Simulation summary

Q: What does r2SCAN+rVV10 give for the reaction GeH3SiH3(g) → GeH3* + SiH3* (dissociative adsorption) at the two atoms of one dimer (bare Si and bare Si) on otherwise Cl-covered Si(001)-2×1 (2.36 nm² cell)?
A: The surface-normal dipole of the simulation cell at the TS minus that of the surface before reaction (positive outwards) is 0.36 e Å, the q<sub>Hirshfeld</sub>(reacting Ge) at the TS is 0.15 e and the outward dipole moment change of the cell, from the pre-step surface to the adsorbed products is 0.17 e Å.

Task: estimate the transition-state theory with Eckart tunneling on PW6B95-D3(BJ)//ωB97X-D3(BJ) result for the ligand redistribution WOF<sub>4</sub>(g) + Ga(CH<sub>3</sub>)<sub>3</sub>(g) → WO(CH<sub>3</sub>)F<sub>3</sub>(g) + Ga(CH<sub>3</sub>)<sub>2</sub>F(g) (remark: not checked against measurements; a lower saddle may exist).
Answer: log10 of the high-pressure-limit rate constant (cm³ molecule⁻¹ s⁻¹) at 100 °C -16.4, log10 of the high-pressure-limit rate constant (cm³ molecule⁻¹ s⁻¹) at 200 °C -16.1, log10 of the high-pressure-limit rate constant (cm³ molecule⁻¹ s⁻¹) at 300 °C -15.8 and log10 of the high-pressure-limit rate constant (cm³ molecule⁻¹ s⁻¹) at 400 °C -15.6

Q: What does RPBE on rescaled r2SCAN geometries (VASP) give for substitutional Y solute on the Au site at a coherent (111) twin boundary in gold (Fm-3m) (relative to its site in the bulk) (remark: not checked against measurements)?
A: The site energy ΔE in a hexagonal (ABA) stacking environment, 0.0 Å from the central plane of the planar defect is -0.010 eV and the segregation energy in a cubic-stacked layer 2.4 Å from the fault centre is -0.022 eV.

Task: estimate the HSE06 on r2SCAN geometries result for interstitial Ta in amorphous SiO<sub>2</sub> (charge +1, mean over cells) (remark: the same calculation in r2SCAN missed its lab check; a learned potential made the glass; a lower path may be missing; an electronic state is unsure).
Answer: migration energy barrier to a distance of 10 Å, referenced to the lowest site 3.64 eV

Q: What does r2SCAN meta-GGA give for the (111) surface of AlN (F-43m) (20.2 Å slab, with a stepped cut in a cell of 6.18 × 6.18 Å at 60°) (remark: may depend on the slab's thickness; on a k-mesh that may miss the band edges)?
A: The calculated slab bandgap with surface states is 1.44 eV.

Q: What does r2SCAN+rVV10 give for the reaction 2 N(surface) + 3 H2O(g) → 3 O(surface) + 2 NH3(g) on initially bare GaN(10-10), after replacing 2 N by 3 O at 3.0 places per nm² (0.99 nm² cell) (remark: not checked against measurements)?
A: The average ΔE of reaction over the coverage range from zero to the present coverage is -3.09 eV and the mean ΔE<sub>rxn</sub> from 2.0 nm⁻² up to this coverage is -2.75 eV.

Task: estimate the rev-vdW-DF2 result for the C<sub>2</sub>H<sub>2</sub>* → 2 CH* step on the Al/Co-terminated CoAl(110) surface at a precoverage of 4.4 AlCl per nm² (0.91 nm² cell) (remark: this method missed its lab check on clean surfaces' barriers; the barrier may be too high, as the path starts above the reactants' lowest state; any barrier to entering the layer is left out).
Answer: transition-state energy relative to the gas-phase reactant -1.31 eV

Q: What does LAK on r2SCAN geometries give for an In atom (bonded to 5 O; 3.63 Å from the defect) at an O vacancy (charge +2; the missing O was bonded to 4 In and 1 Zn; nearest metals In at 2.3 Å, In at 2.3 Å, Zn at 2.4 Å, In at 2.4 Å and In at 2.5 Å) in amorphous InZnO_x (In/Zn = 2/1) (remark: such values missed their lab check, which had only other elements; a learned potential made the glass)?
A: The nuclear quadrupole interaction constant C_Q(¹¹⁵In) is 221 MHz.

Task: estimate the HSE06 hybrid DFT result for La<sub>Hf</sub>–V<sub>O</sub> in ordered Hf<sub>0.5</sub>Zr<sub>0.5</sub>O<sub>2</sub> (Pc) (polar orthorhombic phase, Hf and Zr in alternate (001) planes, charge 0, spin 1/2, on the O site with 2 Hf and 1 Zr at a mean 2.11 Å, about C1 symmetry, nucleus: O with 2 Hf at 2.08 to 2.33 Å and 2 Zr at 2.17 to 2.23 Å, 2.23 Å from the atom with the most spin).
Answer: a<sub>iso</sub>(¹⁷O) -14.2 MHz, A<sub>dip</sub>(¹⁷O) (A∥ = A<sub>iso</sub> + 2A_dip) -4.84 MHz, spin-up minus spin-down electron count in the atom's Voronoi cell 0.079 electrons, s-orbital spin population in the atom's PAW sphere 0.002 electrons and PAW-sphere p spin population of the atom 0.018 electrons

Task: estimate the HSE06 on r2SCAN+rVV10 geometries result for an unsupported 6-cation-layer HfO<sub>2</sub> (001) slab cleaved from the tetragonal P42/nmc phase (indexed on a 3.6 × 3.6 × 5.2 Å cell, with 1 × (O replaced by 2 Cl) on each face per 25 Å² cell) (remark: not checked against measurements; it may have no barrier to the lower form; only metastable; the k-mesh can miss a band edge).
Answer: electron affinity (EA) based on the bulk conduction band edge, averaged over the top and bottom surfaces 3.75 eV

Task: estimate the RPBE on r2SCAN+rVV10 geometries result for a ferroelectric Pca2_1 Hf<sub>0.5</sub>Zr<sub>0.5</sub>O<sub>2</sub>(001) film sandwiched between Ta-terminated TaN(111) electrodes under short-circuit conditions (8 cation planes thick, ordered alloy, rock-salt TaN strained to fit the film, abrupt single-domain model, polarization counted from cubic fluorite, with 1/2 O added for each outermost cation at its top interface) (remark: not checked against measurements; an electrode reconstructed; such voltages were far off in lab checks, mostly with the wrong sign).
Answer: built-in potential at zero displacement field (top minus bottom electron barrier) -0.41 V

Task: estimate the r2SCAN ΔSCF result for a Ga atom (neighbours O at 1.86, 1.88, 1.94 and 2.17 Å; H at 1.64 Å; nearest metal Ga at 3.00 Å; 1.64 Å from the defect) at an O vacancy holding one H (charge -1; as H on metal; the missing O was bonded to 1 In and 2 Ga; nearest metals In at 1.8 Å, Ga at 1.8 Å, Ga at 2.4 Å, Ga at 3.2 Å and Ga at 3.3 Å) in amorphous InGaZnO_x (In/Ga/Zn molar ratio 1/4/1) (remark: not checked against measurements; a learned potential made the glass; metals trap two of the electrons, and in HSE06 such forms are almost never as stable as charge +1; without the cell's charged background, about 0.2 eV higher per unit of positive charge).
Answer: Ga 2p core-level binding energy shift relative to the Ga average in the defect-free film -0.52 eV